DFT results

KPdPaS3 (Cmcm, orthorhombic) | DFT-r2SCAN | hole effective mass along a: 0.71 mₑ | hole effective mass along the c axis: 3.8 mₑ | b-axis hole mass mh,b: 38 mₑ